{"compound": "Dy2Fe17N3", "space_group": "R-3m", "method": "DFT (r2SCAN)", "ΔH_f [eV per atom]": -0.27}
{"compound": "tetragonal BaO10", "space_group": "P4/mmm", "method": "r2SCAN+rVV10", "pressure derivative of the band gap [meV/GPa]": -54.6, "calculated dE_g/d ln V [eV]": 0.56, "calculated slope of the minimum direct gap vs. ln(V/V_0) [eV]": 0.56, "log-log slope of magnetic moment versus volume": 0.02, "bulk modulus [GPa]": 10.3}
{"compound": "tetragonal Sn2Ni2Y", "space_group": "I4/mmm", "method": "DFT (r2SCAN)", "R at λ = 450 nm [%]": 39, "R at λ = 550 nm [%]": 41, "R at λ = 633 nm [%]": 35, "R at λ = 650 nm [%]": 35}
{"compound": "1:2 ordered perovskite Nb2MgBa3O9", "method": "DFT (r2SCAN)", "m_e* [m₀]": 1.00}
{"compound": "orthorhombic HfMnRbS3", "space_group": "Cmcm", "method": "hybrid DFT (HSE06)", "calculated bandgap energy [eV]": 0.00}
{"compound": "FeB-type YPt", "space_group": "Pnma", "method": "DFT (r2SCAN)", "C_abs/V of a small sphere in water (400–700 nm) [μm²/μm³]": 15, "C_abs/V of a small sphere in water (700–1350 nm) [μm²/μm³]": 7.1}
{"compound": "hexagonal Pd3Sc7", "space_group": "P63mc", "method": "DFT (r2SCAN)", "net magnetization [μB/atom]": 0.27}
{"compound": "tetragonal RhGaMgO4", "space_group": "P4122", "method": "DFT (r2SCAN)", "calculated minimum direct band gap [eV]": 2.14}